Simulation summary

## HfO2 (amorphous, 6.7 surface OH per nm²), surface Hf atom (bonded to 6 O, and to F of the adsorbate; 3.1 Å below the adsorbate-free surface's top heavy atom) beside intact adsorbed SiF4, 0.84 nm⁻² coverage
PBEsol ΔSCF on r²SCAN+rVV10 geometries results
remark: its lab check passed, but had no case like this; one small patch, and a learned potential made the glass; its calibration, in a metal, may not carry over; less sure for a transition metal in a compound
Hf 4f7/2 binding energy (referenced to the vacuum level of the adsorbate-free surface, calibrated to one measured line): 20.86 eV

## SiO2 (amorphous, 4.1 surface OH per nm²), Hf atom (in C12H14Hf; bonded to 10 C, and to 2 O of the surface) of the adsorbed product of the step O-H* + O-Hf(MeCp)2(OMe)* → (O)2Hf(MeCp)2* + MeOH (earlier: Hf(MeCp)2Me(OMe) binds at O-H and loses Me as CH4), 0.69 nm⁻² coverage
PBEsol ΔSCF on r²SCAN+rVV10 geometries results
remark: its lab check passed, but had no case like this; one small patch, and a learned potential made the glass; the surface is metastable, as it has a lower form; its calibration, in a metal, may not carry over; the product may have lower forms; less sure for a transition metal in a compound
Hf 4f7/2 binding energy (referenced to the vacuum level of the adsorbate-free surface, calibrated to one measured line): 21.66 eV